Simulation summary

## rhombohedral HfTi (#166)
PW91 results
remark: doubtful: it includes the strain energy of another functional's geometry
energy per atom referenced to the C2 structure: 93.50 meV atom⁻¹

## trigonal Cd2HgSeTe2 (#156), under biaxial strain of +1.5% in the (0001) plane
mBJ results
calculated band gap: 0.55 eV